1. a-InGaZnO$_4$ (cooling rate 3 K/ps), O atom (bonded to 2 In and 1 Zn; 3.19 Å from the defect) at interstitial H (charge -1; as H on metal; nearest metals Zn at 1.6 Å, In at 1.8 Å, In at 3.4 Å, In at 3.4 Å and Zn at 3.4 Å): HSE06 on r2SCAN geometries (remark: such values missed their lab check; a learned potential made the glass; usually not the lowest form at this charge; includes a lasting rearrangement of the glass) ¹⁷O NMR quadrupolar coupling parameter C_Q 5.42 MHz